* ScPd3 (Pm-3m), on the lattice of CmPd3: HSE12s theoretical band gap 0.00 eV
* Na2Li2MoO4 (C2/m): HSE06 (remark: doubtful) theoretical band gap 1.46 eV
* tantalum germanide (TaGe) (No. 71): BLYP theoretical band gap 0.00 eV
* PtS (platinum monosulfide) (No. 225): SOGGA theoretical band gap 0.00 eV [measured: PtS (P42/mmc): band gap 0.64 eV (thermal gap)]